| Formula | System | Method | Remark | Nuclear quadrupole coupling constant C_Q of ¹⁷O [MHz] |
|---|---|---|---|---|
| a-InGaZnO₄ (low density, 5.24 g/cc) | O atom (bonded to 1 In, 1 Ga and 1 Zn; 3.22 Å from the defect) at interstitial H (charge -1; as H on metal; nearest metals In at 1.8 Å, In at 2.8 Å, Ga at 3.0 Å, Zn at 3.2 Å and In at 3.3 Å) | HSE06 on r²SCAN geometries | such values missed their lab check; a learned potential made the glass; usually not the lowest form at this charge; includes a lasting rearrangement of the glass | 5.86 |